DFT results

Within hybrid DFT (HSE06), triclinic In2Ga4As3NSb2 (space group P1) (remark: doubtful: it includes the strain energy of another functional's geometry) is found to have an energy of mixing ΔE_mix (reference states: InGa2As2Sb and InGa2N2Sb, both in space group Cm) of 15.48 meV atom⁻¹.